With transition-state theory on HSE06-D3(BJ)//r2SCAN+rVV10, we obtain for the reaction O-H* + Hf(MeCp)2Me(OMe) → O-Hf(MeCp)2Me* + MeOH (Hf(MeCp)2Me(OMe) = methoxo(methyl)bis(methylcyclopentadienyl)hafnium) at a full inhibitor layer of ethanol (bound by EtOH + OH* → C2H5O* + H2O; 5.9 per nm²) on amorphous HfO2 with 6.7 OH per nm² (1.19 nm² cell, gas at 10 Pa) (remark: not checked against measurements; a surface atom is drawn up, over an unknown barrier; one patch of a glass that a learned potential made; the separated products may be too high; with estimated vibrations) a Arrhenius activation energy of desorption of the gaseous product (250 °C) of 0.30 eV and a log10 of the rate constant of desorption of the gaseous product in s⁻¹ (250 °C) of 12.8.